First-principles data

* gaseous Ru(CO)(tBu-dad)⁺, doublet, rearranged, cation of: carbonyl(1,4-di-tert-butyl-1,4-diazabutadiene)ruthenium: ωB97X-D3(BJ) q_Hirshfeld(Ru) 0.34 e, Hirshfeld Nα − Nβ for the Ru atom 0.99
* TS for gas-phase activation of CH3OH by Co(CH2CHCH2)(CO)2 via oxidative addition to form CoH(CH2CHCH2)(CH3O)(CO)2, reaction path with 2S+1 = 1: ωB97X-D3(BJ) magnitude of the imaginary vibrational frequency 946 cm^-1, Hirshfeld fragment charge (first reactant) 0.18 e
* a free-standing (010) film of 6 cation layers cut from monoclinic (P21/c) ZrO2, with 2 H2O taken up on each face per 27 Å² cell: r2SCAN+rVV10 (remark: not checked against measurements) eff. coordination no., cation layer 1 from the surface, avg. of both faces 6.9, eff. coordination no., cation layer 2 from the surface, avg. of both faces 6.7, eff. coordination no., cation layer 3 from the surface, avg. of both faces 6.7
* AlCl3* → AlCl2* + Cl* on F-precovered, Al-terminated RuAl(100) (13.0 F/nm²), surface cell area 1.07 nm²: harmonic transition-state theory on RPBE//rev-vdW-DF2 (remark: the surface itself rearranges; the layer rearranges into a higher form than its reference, and a lower one may exist; the barrier may be too high, as the path starts above the reactants' lowest state; the saddle has no imaginary mode on a rigid slab; may be too fast, as any rise to the separated fragments isn't counted) log10(kf/s⁻¹) at 200 °C 5.2, log10(kf/s⁻¹) at 300 °C 6.4, log10(kf/s⁻¹) at 400 °C 7.2
* Si0.5Ge0.5(100)-2×1 passivated with one chlorine atom per dimer atom, one impact of a neutral 50 eV Ar atom, incidence angle 55° to the normal, impact parameters 1.64 Å (Cl, 2.0 Å above the top) and 1.44 Å (Cl, 1.9 Å above the top), 0 K, depth zero at the highest host atom, positive inward, negative outward: r2SCAN molecular dynamics (remark: one trajectory, not a mean) instantaneous projectile kinetic energy (t = 26.8 fs) 44.17 eV, instantaneous projectile kinetic energy (t = 31.2 fs) 43.01 eV, instantaneous projectile kinetic energy (t = 38.9 fs) 31.45 eV, instantaneous projectile kinetic energy (t = 46.4 fs) 30.47 eV, instantaneous projectile kinetic energy (t = 63.3 fs) 25.83 eV, instantaneous projectile kinetic energy (t = 81.2 fs) 21.19 eV
* dissociative electron ionisation of an isolated Cr(CO)5(NH3) molecule into Cr(CO)4(NH3)⁺, neutral CO and 2 outgoing electrons: r2SCAN-D4//ωB97X-D3(BJ) (remark: not checked against measurements; the double hybrid and the other functionals disagree; a ground state's spin is unsure) thermodynamic threshold energy at 0 K 9.13 eV
* single interstitial Sc atom in a-Si2N2O, averaged over cells with only the lowest-energy site of each counted: DD-PBE0 on r2SCAN geometries (remark: not checked against measurements; a learned potential made the glass; the guest binds to a flaw of the glass in some cells) (3+/+) CTL above the VBM 1.86 eV
* Ge(111), with one H on each top Ge atom, after replacing 2.4 H per nm² by Cl, 1.25 nm² cell: HSE06//r2SCAN+rVV10 (remark: r2SCAN+rVV10 missed its lab check on level shifts) ΔE_vac vs. the unmodified surface (referenced to the potential deep in the slab) 0.88 eV